crystal & space group & method & result \\
\hline
LaMg2Bi2 & P-3m1 & r2SCAN+rVV10 & Re ε_r at 633 nm wavelength 15; imaginary part of the dielectric function at 633 nm 9.9 \\
Rb2BrCl & R-3m & r2SCAN+rVV10 & electron DOS mass m_de 0.40 mₑ; conduction-band effective DOS at 300 K 6.4e+18 per cm³; energy of the next conduction band above the lowest one 2.28 eV; effective mass of a hole (m*_h) 5.4 mₑ; valence band DOS mass 7.8 mₑ; valence-band effective DOS at 300 K 5.5e+20 per cm³ \\
LiSmGe2 & Pnma & r2SCAN meta-GGA & Sm 5d orbital occupancy per atom 2.2; mean energy of the filled samarium 5d states measured from the Fermi level -2.57 eV; Ge 4s orbital occupancy per atom 1.4; mean energy of the filled germanium 4s states measured from the Fermi level -8.95 eV; Ge 4p orbital occupancy per atom 3.0; mean energy of the filled germanium 4p states measured from the Fermi level -3.03 eV \\
NpBrClF & R3m & r2SCAN+rVV10 & valence-band effective DOS at 300 K 1.1e+21 per cm³; splitting between the top valence band and the next same-spin band 0.00 eV; energy separation between the spin-up and spin-down valence-band maxima 2.12 eV \\